- CpH adsorbed on Si-terminated Mo3Si(110): r2SCAN+rVV10//rev-vdW-DF2 (remark: the same calculation in rev-vdW-DF2 missed its lab check on binding energies) Gibbs adsorption energy within the harmonic approximation at 200 °C and 10 Pa -0.02 eV, Gibbs adsorption energy within the harmonic approximation at 300 °C and 10 Pa 0.27 eV, Gibbs adsorption energy within the harmonic approximation at 400 °C and 10 Pa 0.55 eV